DFT results

According to AM05, Cs5Nb2S4Cl9 (Immm) has a calculated widest band gap in the vicinity of the Fermi level of 1.846 eV and a calculated occupied-unoccupied gap of 1.846 eV.
According to r2SCAN meta-GGA, Ta on the vanadium site in AlCuV (P4/nmm, tetragonal) (1/8 substitution) has a unit-cell parameter a of 3.097 Å, a c lattice constant of 8.443 Å, a ⟨d⟩ from the doped site to its 14 NNs of 2.809 Å and a volumetric strain based on volume per atom of 2.056 %.
At the r²SCAN+rVV10 level, AlIn$_4$N$_3$P$_2$(11$\bar{2}$0) surface (R3m, rhombohedral) (t$_{film}$ = 5.5 Å) shows an ionisation energy of 5.04 eV.
According to PET-OMAD-S (machine-learned potential), Hf3Zr3C2P2 (Cm) has a heat of formation of -1.13 eV per atom.
At the sX-LDA level, Fe substituting for Li in Li2O (Fm-3m) (1 in 32) shows a calculated occupied-unoccupied gap of 1.135 eV, a M$_{tot}$ per cell of 3 Bohr magnetons and a largest single-site spin moment (m$_{max}$) of 2.902 Bohr magnetons.
According to HSE06 hybrid DFT, Au on the Pd site (site 2 of 3) in CuGe$_3$Pd$_4$Sr$_2$ (C222, orthorhombic) (1/12 substitution) has a substitutional energy of 0.80 eV.
At the N12 level, In on the Hf site (13-fold site) in Hf$_5$Te$_4$ (I4/m, tetragonal) (1/15 substitution) shows an electronic density of states near the Fermi level (within about 0.4 eV) of 0.579 states/eV per atom.
According to PBEsol+DMFT, CoPt$_3$(110) surface (P4/mmm, tetragonal) (t$_{film}$ = 3.8 Å) has a maximum PM-phase persistent d-shell moment of 1.879 Bohr magnetons and a largest equal-time local magnetic moment of any d shell of 2.023 Bohr magnetons.
According to AM05, Ni$_2$Sc$_2$Si(010) surface (C2/c, monoclinic) (t$_{film}$ = 7.5 Å) has a WF of 3.03 eV.
At the N12-SX level, the (100) surface of HgZnSeTe (Pmn21) (8.5 Å film) (remark: doubtful: this k-mesh is coarse for a metal) shows a CBM depth below vacuum of 3.65 eV.
According to HSE06 hybrid DFT, Al$_2$CoO$_8$Te(010) surface (Cmmm, orthorhombic) (t$_{film}$ = 9.5 Å) has an ionisation energy of 8.72 eV.
According to r2SCAN meta-GGA, Pb on the Ga site in hexagonal Ga$_3$Pu (1/18 substitution) (remark: not the ground state; doubtful: it includes the strain energy of another functional's geometry) has a substitutional energy of 0.52 eV.
At the r2SCAN meta-GGA level, AgNi$_{11}$Sb$_3$Zn (P4mm, tetragonal) shows a unit-cell parameter a of 3.800 Å and a c lattice constant of 14.05 Å.
At the r2SCAN meta-GGA level, neutral Cu in an interstitial position in C$_5$NbSi$_3$W (P3m1, trigonal) (supercell size: 40 atoms) (remark: doubtful: the cells may differ in a second way, such as a distortion that only some of them made, so their differences needn't come from the stated change) shows an electronic density of states near the Fermi level (within about 0.4 eV) of 0.201 states/eV per atom.
According to rSCAN, LaYO3 (P-6m2) has a calculated energy band gap of 2.17 eV.
At the r²SCAN+SOC level, a substitutional Sc dopant in bcc Mo (1/32 substitution) (remark: doubtful) shows a substitutional energy of -0.17 eV.
At the HSE06 hybrid DFT level, In on the Au site (next to 10 Au and 2 Ni) in Au$_7$Ni (Fm$\bar{3}$m, cubic) (1/28 substitution) shows an electronic density of states near the Fermi level (within about 0.4 eV) of 0.269 states/eV per atom.
According to DFT (PBEsol), K on the Ba site in BaGa$_6$Mg$_2$ (Immm, orthorhombic) (1/4 substitution) has an electronic density of states near the Fermi level (within about 0.4 eV) of 0.340 states/eV per atom.
According to MACE-MPA-0 (machine-learned potential), RuZn4 (I4/m) has a G$_{VRH}$ of 31.74 GPa, a Young's modulus E in the Hill approximation of 85.71 GPa, a second-order elastic constant C$_{11}$ of 130.8 GPa, a second-order elastic constant C$_{12}$ of 60.17 GPa, a second-order elastic constant C$_{13}$ of 92.48 GPa and a second-order elastic constant C$_{33}$ of 109.0 GPa.
At the HSE06 hybrid DFT level, a (100)-cut slab of AlAsB$_2$P$_2$ (slab thickness of about 9 Å, indexed in the ordered cell, As atoms nearest the surface replaced with Sb) shows a calculated energy band gap of 0.00 eV.
At the DFT-LDA level, Cl substituting for S (site 1 of 2) in CrS2 (R3m) (1 in 32) (remark: doubtful: it includes the strain energy of another functional's geometry) shows a substitutional energy of 0.73 eV.
At the SOGGA level, a neutral As vacancy in NpAsSe (P4/nmm) (24-atom cell) shows an electronic density of states near the Fermi level (within about 0.4 eV) of 1.993 states/eV per atom, an electron spin polarization in an energy window around E$_F$ of 90.28 % and a largest single-site spin moment (m$_{max}$) of 3.649 Bohr magnetons.
According to PET-OMat-S+D3(BJ) (machine-learned potential), Te on the Se site (site 5 of 8) in S$_2$Se$_8$Sn$_4$Zr (P3m1, trigonal) (1/24 substitution) has a substitutional energy of 0.54 eV.
At the DFT (PBEsol) level, CNTa$_2$(110) surface (Cmc2$_1$, orthorhombic) (t$_{film}$ = 12.4 Å) shows a WF of 3.11 eV.
According to r²SCAN+D4, a neutral As self-interstitial in ordered In$_{0.75}$Ga$_{0.25}$As (P$\bar{4}$m2, tetragonal) (supercell size: 32 atoms) (remark: doubtful: the moment doesn't fit the electron count, so bands are partly filled on this k-mesh) has a M$_{tot}$ per cell of 0.706 Bohr magnetons and a largest single-site spin moment (m$_{max}$) of 0.133 Bohr magnetons.
According to PET-MAD-S 1.6+D3(BJ) (machine-learned potential), a neutral missing Ga atom (site 4 of 5) in AlAs$_3$Ga$_5$Sb$_3$ (Cm, monoclinic) (36-atom cell, chemical potentials of the pure elements) has an energy of formation of 2.82 eV.
According to DFT-LDA, MnTe$_2$ (P$\bar{3}$m1, trigonal) has an electronic density of states near the Fermi level (within about 0.4 eV) of 0.688 states/eV per atom, an electron spin polarization in an energy window around E$_F$ of -4.24 % and a largest single-site spin moment (m$_{max}$) of 3.265 Bohr magnetons. Experimentally, MnTe2 (pyrite, Pa-3) has an ordered moment of 5 μB (for Mn).
At the vdW-DF3-opt2 level, Cu$_2$Hf$_2$Pd (P4/mbm, tetragonal) shows an electronic density of states near the Fermi level (within about 0.2 eV) of 0.776 states/eV per atom.
According to DFT (PBEsol), a neutral Mg interstitial in MgPd5Bi (P4/mmm) (28-atom cell) has an electronic density of states near the Fermi level (within about 0.4 eV) of 0.363 states/eV per atom.
According to DFT (PBEsol), Ca$_3$Zn(100) surface (Pnma, orthorhombic) (t$_{film}$ = 7.9 Å) has an electronic density of states near the Fermi level (within about 0.2 eV) of 1.114 states/eV per atom.
At the HISS level, InMg$_2$NaSe$_4$(100) surface (I$\bar{4}$2m, tetragonal) (t$_{film}$ = 15.6 Å) shows a calculated minimum direct band gap of 2.461 eV.
At the r2SCAN meta-GGA level, Bi on the Pt site (site 1 of 2) in D024 Pt$_3$Ti (1/24 substitution) shows a unit-cell parameter a of 5.568 Å, a c lattice constant of 9.178 Å, a ⟨d⟩ from the doped site to its 12 NNs of 2.870 Å and a volumetric strain based on volume per atom of 2.308 %.